Calculated properties

zirconium trialuminide (Al₃Zr) in Pm-3m, no. 221 | PBEsol + defect scattering theory (remark: not checked against measurements; this defect holds the excess only below a site fraction of about 4e-05 at 400 °C) | residual resistivity per at.% of excess Zr (dilute limit, with Al vacancy as the compensating defect) 19.4 μΩ cm